{"formula": "zinc-blende InP", "sg": "F-43m, #216", "case": "Mg_In–Sn_In center, charge 0, atom: P with 1 Sn at 2.50 Å, 1 Mg at 2.55 Å and 2 In at 2.58 Å, 2.5 Å from the defect", "xc": "PBEsol ΔSCF on r²SCAN geometries", "remark": "such values missed their lab check, which had only other elements; one k-point can split like atoms by about 0.3 eV", "core-level P 2p binding-energy shift (relative to the perfect crystal) [eV]": 0.03}